QSGW predicts that ordered In0.25Al0.75N (space group P3m1) (at 4 GPa) has a calculated minimum direct energy gap of 3.510 eV.

HSE06 predicts that FeNiP (space group P-62m) (+5.4% shear strain between [11-20] and [0001]) (remark: doubtful) has an energy difference ΔE with respect to the unstrained lattice of 6.440 meV atom⁻¹ and a shear stress of 3.244 GPa.

r2SCAN predicts that CaYGe2 (space group Amm2) has a total EPC strength λ of 0.492 and an electronic mean free path at T = 300 K of 4.576 nm.

r2SCAN predicts that ordered HgS0.5Te0.5 (space group P3m1) has a frequency of the lowest Γ-point optical mode (negative values denote imaginary frequencies) of 12.07 1/cm.

HSE06 predicts that Ti2VMoN2 (space group Imm2) has a ΔH_f of -1.0 eV atom⁻¹.

r2SCAN gives BeCd3HgTe5 (space group P1) an average distance from Hg to its 4 nearest neighbors of 2.846 Å.

HSE06 gives ordered Sc0.5Al0.5N (space group P4/mmm) (+2.4% biaxial strain in the (001) plane) a calculated energy band gap of 1.9 eV.

HSE06 gives SrGaB2S6 (space group R-3) a ΔH_f of -0.7 eV atom⁻¹.

PBEsol predicts that CoPd2Ni (space group P4/mmm) has a frequency of the lowest Γ-point optical mode (negative values denote imaginary frequencies) of 141.1 1/cm.

PBEsol predicts that β-strontium carbodiimide (space group R-3m) has a calculated minimum direct energy gap of 4.200 eV.

HSE06 gives Cs2MgH4 (space group I4/mmm) (+1.6% uniaxial strain along [100]) a calculated minimum direct energy gap of 4.174 eV, an energy difference ΔE with respect to the unstrained lattice of 0.477 meV atom⁻¹ and an axial stress under uniaxial loading (tensile positive) of 0.477 GPa.

HSE06 predicts that TaCoRh2 (space group P4/mmm) has a Debye temperature derived from elastic moduli of 484.4 K.